Computed values

We ran r²SCAN-D4//ωB97X-D3(BJ) on Ta(SiH₃)F₃⁺ formation from gas-phase Ta(SiH₃)F₄ (e⁻ + Ta(SiH₃)F₄ → Ta(SiH₃)F₃⁺ + F + 2e⁻) (remark: not checked against measurements) and found that its E_th (thermochemical, 0 K) is 13.27 eV. We ran r²SCAN+rVV10//rev-vdW-DF2 on cleavage of bromine from surface-bound TaBr₂, with TaBr and Br both staying adsorbed, on Al₃Ta(110) terminated by aluminum (remark: this method puts whole depositions too far uphill) and found that its surface reaction energy ΔE, each adsorbate in its own cell is 0.39 eV. We ran PBEsol on an Ti monomer on Ti(0001) (remark: the same calculation in r2SCAN+rVV10 missed its lab check on barriers; the program warned about an electronic state) and found that its hopping barrier along the easiest diffusion direction is 0.104 eV. When the gas-phase dipolar dissociation e⁻ + GaH₂(AsH₃) → GaH₂⁻ + AsH₃⁺ + e⁻ is calculated with ωB97M-V//ωB97X-D3(BJ) (remark: not checked against measurements), the E_th (thermochemical, 0 K) is 8.82 eV.